First-principles data

near-interfacial oxygen vacancy in the HfO₂/Ge(001) system, 5.8 Å into the amorphous HfO2 from interface 2, the lower (001) face of Ge against HfO2, at a site bonded to 4 Hf, Fermi level at the VBM of Ge, against O2 molecules; HSE06 (remark: one site in one model; includes a wider rearrangement of the stack; not converged with the cell's size; an unsure charge correction; a lower structure may be missing; not checked against measurements); formation energy of the defect with charge q = +2: 0.37 eV
Si₂Cl₆ on CH₃O-covered, Si-terminated NbSi₂(10-12) (CH₃O coverage 3.9 nm⁻²), lateral cell area: 1.53 nm²; optB88-vdW//rev-vdW-DF2 (remark: the same calculation in rev-vdW-DF2 missed its lab check on clean surfaces; the surface itself rearranges; the layer rearranges into a higher form than its reference, and a lower one may exist; an adsorbed state may be short-lived; it binds differently on the clean surface); change in E_ads with respect to the pristine surface (positive = less strongly bound): -0.38 eV
pristine Ru(0001), reaction [C2H3O2]* + Hf(MeCp)2Me(OMe) → Me* + [C2H3O2]Hf(MeCp)2(OMe)* (Hf(MeCp)2Me(OMe) = methoxo(methyl)bis(methylcyclopentadienyl)hafnium) at a full inhibitor layer of acetic acid (bound by AcOH → C2H3O2* + ½ H2; 7.6 per nm²), less one molecule per cell,, at a gas pressure of 10 Pa, in a 1.57 nm² simulation cell; transition-state theory on rev-vdW-DF2//r2SCAN+rVV10 (remark: not checked against measurements; a higher saddle may lie on the way; an unconfirmed saddle; with estimated vibrations); log k (base 10, k in s⁻¹) for the surface reaction from the adsorbed state at 250 °C: -12.9
a (001) superlattice of rutile TiO2 and ZrO2, 2 and 2 cation planes in turn, stress-free, space group I-4, the ideal rutile cell's axes a ≤ b; PBEsol (remark: not checked against measurements); a-axis lattice constant: 4.729 Å; lattice parameter b: 4.729 Å; unit-cell edge length c: 3.096 Å; volume per f.u.: 34.63 Å³
tetragonal (P42/nmc) HfO2 with Al on 6.25% of the cation sites and compensating vacancies on 1.56% of the O sites, with the dopants filling adjacent cation planes in turn, normal to the polar phase's b axis, stress-free, Hf30Al2O63 cell; r2SCAN+rVV10 (remark: the cell is held, and may deform if free); effective polar phonon frequency ω_eff: 208 1/cm
reaction 5 Al(N(CH3)2)3(g) + TiCpCl3(g) → TiAl2(s) + 3 AlCl(g) + 15 CH3NCH2(g) + 5/2 C2H2(g) + 15/2 H2(g); ωB97M-V with measured sublimation enthalpies and rev-vdW-DF2's formation energy of the solid (remark: this method missed its lab check); ΔH_rxn(298 K): 29.62 eV
a-SiO₂ (4.1 OH/nm²), W atom (in F5W; bonded to 5 F, and to O of the surface) of reacted WF6 (split into F5W (on O) and F (on Si)), surface coverage 0.69 nm⁻²; r2SCAN on r2SCAN+rVV10 geometries (remark: one small patch, and a learned potential made the glass; the surface is metastable, as it has a lower form; other products may be lower; less sure, as electrons probably drifted into a level that the hole pulls down); atoms-in-molecules (AIM) charge on W with the core vacancy present and its charge counted: 3.24 e; Bader electrons gained by the adsorbate upon core-hole creation (overestimates the charge transfer): 0.43
a-Al₂O₃ (7.2 OH/nm²), N atom (bonded to 3 C, and to Al of the surface) of intact adsorbed NMe3, surface coverage 0.90 nm⁻²; HSE06 ΔSCF on r2SCAN+rVV10 geometries (remark: not checked against measurements; one small patch, and a learned potential made the glass; the surface is metastable, as it has a lower form); core-level N 1s binding-energy shift (relative to N bonded to 3 C in gaseous NMe3): 1.06 eV